[Co(CH2N5)2(H2O)4] dissolved in water (octahedral, quartet, ligand bound by 2 ring N; ligand, in any protonation state: 5-aminotetrazolate) was studied in ωB97M-V/SMD//B3LYP-D4 with no outer waters, where its q_IAO(Co) equals 1.39 e, its mean intrinsic atomic orbital charge per 5-aminotetrazolate ligand equals -0.78 e, its mean q_IAO per H₂O ligand equals 0.04 e, its highest IAO charge on any H atom equals 0.429 e and its net spin population (α − β) on Co equals 2.78.
the aqueous [Co(C3H6NO2)(H2O)4]⁺ ion (octahedral, quartet, ligand bound by 1 amine N and 1 carboxyl O; ligand, in any protonation state: L-alaninate) was studied in ωB97M-V/SMD//B3LYP-D4 with no outer waters, where its q_IAO(Co) equals 1.41 e, its intrinsic atomic orbital charge on the L-alaninate ligand equals -0.74 e, its mean q_IAO per H₂O ligand equals 0.08 e, its highest IAO charge on any H atom equals 0.434 e and its net spin population (α − β) on Co equals 2.78.
[Co(C2H7NO)2(H2O)2]2+ (solvent: water) (octahedral, quartet, ligand bound by 2 alcohol OH and 2 amine N, protonated at coordinated alcohol O ×2; ligand, in any protonation state: ethanolamine) was studied in ωB97M-V/SMD//B3LYP-D4 with no outer waters, where its q_IAO(Co) equals 1.38 e, its mean intrinsic atomic orbital charge per ethanolamine ligand equals 0.22 e, its mean q_IAO per H₂O ligand equals 0.09 e, its highest IAO charge on any H atom equals 0.435 e and its net spin population (α − β) on Co equals 2.77.
Within ωB97M-V/SMD//B3LYP-D4 with no outer waters, [Co(C3H4N2)(H2O)5]2+ (solvent: water) (octahedral, quartet, ligand bound by 1 ring N, protonated at ring N; ligand, in any protonation state: imidazole) is found to have a q_IAO(Co) of 1.42 e, an intrinsic atomic orbital charge on the imidazole ligand of 0.14 e, a mean q_IAO per H₂O ligand of 0.09 e, a highest IAO charge on any H atom of 0.434 e and a net spin population (α − β) on Co of 2.79.
Within ωB97M-V/SMD//B3LYP-D4 with no outer waters, [Co(C2H3N3)(OH)(H2O)4]2+ (solvent: water) (octahedral, singlet, ligand bound by 1 ring N, protonated at ring N; ligand, in any protonation state: 1,2,4-triazole) is found to have a q_IAO(Co) of 1.45 e, an intrinsic atomic orbital charge on the 1,2,4-triazole ligand of 0.36 e, a mean q_IAO per H₂O ligand of 0.18 e, a q_IAO(OH ligand) of -0.53 e and a highest IAO charge on any H atom of 0.451 e.
[Co(C5H5N)(H2O)5]2+ (solvent: water) (octahedral, quartet, ligand bound by 1 ring N; ligand, in any protonation state: pyridine) was studied in ωB97M-V/SMD//B3LYP-D4 with no outer waters, where its q_IAO(Co) equals 1.42 e, its intrinsic atomic orbital charge on the pyridine ligand equals 0.13 e, its mean q_IAO per H₂O ligand equals 0.09 e, its highest IAO charge on any H atom equals 0.434 e and its net spin population (α − β) on Co equals 2.79.
the aqueous [Co(CN)(H2O)5]⁺ ion (octahedral, quartet, ligand bound by 1 C; ligand, in any protonation state: cyanide) was studied in ωB97M-V/SMD//B3LYP-D4 with no outer waters, where its q_IAO(Co) equals 1.39 e, its IAO charge on the CN ligand equals -0.81 e, its mean q_IAO per H₂O ligand equals 0.08 e, its highest IAO charge on any H atom equals 0.434 e and its net spin population (α − β) on Co equals 2.79.